{"formula": "Ni4Rh3B4 (nickel rhodium boride)", "sg": "#71", "xc": "DFT (r2SCAN)", "E_form [eV per atom]": -0.24}
{"formula": "Rb3AgF8", "sg": "P63mc", "xc": "DFT (r2SCAN)", "E_form [eV per atom]": -1.96}
{"formula": "Cs2InAmI6 (cesium indium americium iodide)", "sg": "#225", "xc": "r2SCAN+rVV10", "magnitude of the Am spin magnetic moment with spin-orbit coupling [μB]": 6.13}
{"formula": "intermetallic Ni2Ru2Ir", "sg": "#11", "xc": "DFT (r2SCAN)", "worst-axis resistivity scaling figure of merit ρ_0 × λ [×10⁻¹⁶ Ω m²]": 13.5}